Computed values

Calculations on randomly placed W atoms on Cu sites in cubic copper (Fm-3m) (5.8 defects per 100 lattice sites) with DFT-PBEsol yield a minimum W–W nearest-neighbor distance of 2.43 Å, a closest W···Cu contact of 2.53 Å and a minimum Cu–Cu nearest-neighbor distance of 2.46 Å.